DFT results

r²SCAN predicts that oxygen-vacancy–nitrogen complex near the interface of an amorphous HfO2 film on amorphous SiO2 (0.3 Å into the amorphous HfO2 from interface 1) (remark: one site in one model; the glass itself may hold the carrier; the same calculation in HSE06 missed its lab check) has a transition level above valence band of amorphous HfO2 (+2/+1) of 0.20 eV and a transition level above valence band of amorphous HfO2 (+1/-1) of 0.77 eV.